[PET-MAD-S 1.6+D3(BJ) (machine-learned potential)] TiSi2C3 in P63mc: bulk modulus K = 199 GPa